substrate-free HfO<sub>2</sub> film 5 cation layers thick, cut parallel to the (111) plane of the cubic Fm-3m crystal, at +3% biaxial strain, bare, held to its symmetry | r2SCAN+rVV10 (remark: not checked against measurements; keeps its phase only while its symmetry is held) | average bond length d<sub>avg</sub> in cation layer 1 from the surface (mean of both sides of the slab) 2.202 Å | average bond length d<sub>avg</sub> in cation layer 2 from the surface (mean of both sides of the slab) 2.192 Å | average bond length d<sub>avg</sub> in cation layer 3 from the surface (mean of both sides of the slab) 2.201 Å
freestanding (011)-oriented monoclinic ZrO<sub>2</sub> (P21/c) thin film with a thickness of 8 cation layers, both in-plane lattice parameters strained by -3%, bare faces | r2SCAN+rVV10 (remark: not checked against measurements) | average bond length d<sub>avg</sub> in cation layer 1 from the surface (mean of both sides of the slab) 2.064 Å | average bond length d<sub>avg</sub> in cation layer 2 from the surface (mean of both sides of the slab) 2.113 Å | average bond length d<sub>avg</sub> in cation layer 3 from the surface (mean of both sides of the slab) 2.131 Å | average bond length d<sub>avg</sub> in cation layer 4 from the surface (mean of both sides of the slab) 2.127 Å